First-principles data

orthorhombic MoAl4 (No. 65) was studied in DFT-r2SCAN (remark: the magnetic order is undecided), where its net magnetic moment μ equals 0.16 μB/atom. Within HSE06+D3, 1T-PtSe2 (No. 164) is found to have a net magnetic moment μ of 0.00 μB/atom. monoclinic Ti2VO5 (No. 11) was studied in r2SCAN+U (remark: the magnetic order is undecided), where its net magnetic moment μ equals 0.00 μB/atom. Within r2SCAN+U, Ba3MnTa2O9 (P-3m1) is found to have a net magnetic moment μ of 0.00 μB/atom. Within DFT-r2SCAN, trigonal Y3As2Te (No. 164) is found to have a net magnetic moment μ of 0.00 μB/atom. Within rev-vdW-DF2, AuSiP (R3m) is found to have a net magnetic moment μ of 0.00 μB/atom. Within DFT-r2SCAN, orthorhombic Hf3PdC (No. 63) is found to have a net magnetic moment μ of 0.00 μB/atom. Within r2SCANh, orthorhombic CaNb6O16 (No. 38) is found to have a net magnetic moment μ of 0.00 μB/atom. cubic Sc3SbTe3 (No. 221) was studied in r2SCAN+rVV10, where its net magnetic moment μ equals 0.00 μB/atom. Within DFT-r2SCAN, orthorhombic Ba11(CN2)2N6 (No. 34) is found to have a net magnetic moment μ of 0.00 μB/atom. ZrFe4Si2 (Pnnm) was studied in DFT-r2SCAN, where its net magnetic moment μ equals 1.33 μB/atom. Within DFT-r2SCAN, L12 PuPd3 is found to have a net magnetic moment μ of 0.00 μB/atom. Experimentally, Fe2CrAl (Fm-3m) has a saturation moment per atom of 0.417 μB (L2_1). Fe2CrAl (Fm-3m) was studied in DFT-r2SCAN, where its net magnetic moment μ equals 0.00 μB/atom. Mn3Al4 (Immm) was studied in DFT-r2SCAN (remark: the magnetic order is undecided), where its net magnetic moment μ equals 0.00 μB/atom. Within r2SCAN+U, triclinic Li2Mn3P9O28 (No. 2) is found to have a net magnetic moment μ of 0.00 μB/atom. Within DFT-PBEsol, orthorhombic Ta2BC (No. 63) is found to have a net magnetic moment μ of 0.00 μB/atom.